DFT results

1. CoNi3Cu2 (space group P4mm), (110) surface, 7.0 Å film: r2SCAN vacuum work function 4.6 eV
2. ordered Sn0.5Ge0.25Si0.25 (space group P-3m1), (10-10) surface, 7.3 Å film, hydrogen-capped: r2SCAN D(E) averaged from about 0.2 eV below to about 0.2 eV above E_F 0.042 states/eV per atom, γ (relative to bulk and molecular H2) 0.141 J/m²